formula & symmetry & case & method & remark & result & experimental value \\
\hline
SrInBi & P3m1 & - & r2SCAN & - & calculated bandgap energy 0.28 eV & - \\
antifluorite Li2Te & Fm-3m & -0.5% biaxial strain in the (001) plane & rev-vdW-DF2 & without LO-TO splitting & highest-frequency Γ mode without LO–TO splitting 318 cm-1 & - \\
Al6NP4As & P3m1 & - & GFN1-xTB (tight binding) & - & incompressibility 71 GPa & - \\
NbZr2N3 & Immm & - & HSE06 & - & E_f -1.59 eV per atom & - \\
silicon & P-62m & - & LAK & - & calculated bandgap energy 0.00 eV & Si (diamond, Fd-3m): band gap = 1.14 eV (298 K) \\
AlSiCN & P3m1 & +1.5% biaxial strain in the (11-20) plane & HSE06+BSE & - & index of refraction n at a wavelength of 589 nm accounting for electron-hole attraction 2.549 & - \\
Ca8AgPd3 & P422 & - & r2SCAN & - & atomic volume 28.4 Å³ per atom & - \\
Sn2Pd2AuSb & R-3m & on the lattice of AuIn2Sn2Sb & r2SCAN+SOC & doubtful & average DOS within approximately ±0.2 eV of the Fermi level 0.511 states/eV per atom & - \\
Pt5In & P-62m & -0.8% biaxial strain in the (0001) plane & r2SCAN & - & lowest zone-center optical phonon frequency (negative if imaginary) 49.45 cm-1 & - \\
rutile GeO2 & P42/mnm & +1.8% shear strain between [001] and [100] & r2SCAN & doubtful: the cell may not be fully relaxed & calculated bandgap energy 2.51 eV & unstrained GeO2 (rutile, P42/mnm): band gap = 4.68 eV \\
AlRuBa2O6 & Fm-3m & - & WC & not the ground state & calculated bandgap energy 0.00 eV & - \\
GaInAl2N4 & Amm2 & - & HSE06 & - & calculated bandgap energy 2.92 eV & - \\
KIn2 & Imma & - & AM05 & doubtful: it includes the strain energy of another functional's geometry & E_f -0.12 eV per atom & - \\
MgAgCsTe2 & I-4m2 & +1.5% uniaxial strain along [100] & r2SCAN & - & strain-induced change in total energy 1.023 meV/atom; axial stress under uniaxial loading (tensile positive) 0.640 GPa & - \\
V3NbNi4 & I4/mmm & - & optPBE-vdW & - & atomic volume 12.6 Å³ per atom & - \\
FrBa2F5 & I4/mmm & on the lattice of FrPb2F5 & r2SCAN & - & lowest zone-center optical phonon frequency (negative if imaginary) -80.35 cm-1; average high-frequency dielectric constant 2.534; zero-frequency electronic refractive index (directional average) 1.592; birefringence Δn (ne − no) -0.021 & - \\